compound & space group & method & heat of formation [eV/atom] \\
\hline
LuInTa$_{2}$O$_{8}$ & P2 & r2SCAN & -3.07 \\